## 4H-SiC, Si_C-F_C associate, ground-state structure at each charge state q
DD-r²SCAN results
remark: not checked against measurements
lowest principal elastic dipole moment at charge 0 (positive sign: defect expands the lattice): 8.6 eV
intermediate eigenvalue of the elastic dipole tensor in charge state 0 (positive for lattice expansion): 32.0 eV
highest principal component of the elastic dipole tensor, P_max (charge state 0, positive for expansion of the host): 49.3 eV

## monoclinic HfO2 (space group P21/c), S_O-S_O associate, ground-state structure at each charge state q
DD-r²SCAN results
remark: not checked against measurements
lowest eigenvalue of the elastic dipole tensor in charge state +2, with the Fermi level at the VBM (positive for lattice expansion): 0.5 eV
intermediate principal double-force moment of the defect (elastic dipole, positive = expansive), charge +2, Fermi level at the top of the valence band: 13.1 eV
highest elastic dipole principal value for the defect with charge +2, Fermi level at the top of the valence band (expansion positive): 33.5 eV

## monoclinic ZrO2 (space group P21/c), Al on Zr's site next to N on O's site, in its lowest form at each charge
HSE06 results
remark: the supercell may bias an open shell's anisotropy; not checked against measurements
lowest eigenvalue of the elastic dipole tensor in charge state +3, with the Fermi level at the VBM (positive for lattice expansion): -1.9 eV
intermediate principal double-force moment of the defect (elastic dipole, positive = expansive), charge +3, Fermi level at the top of the valence band: 4.9 eV
highest elastic dipole principal value for the defect with charge +3, Fermi level at the top of the valence band (expansion positive): 9.0 eV

## GaN, Nb_Ga defect, ground-state structure at each charge state q
HSEsol results
remark: not checked against measurements
lowest principal elastic dipole moment at charge 0 (positive sign: defect expands the lattice): 4.3 eV
intermediate eigenvalue of the elastic dipole tensor in charge state 0 (positive for lattice expansion): 10.6 eV
highest principal component of the elastic dipole tensor, P_max (charge state 0, positive for expansion of the host): 10.6 eV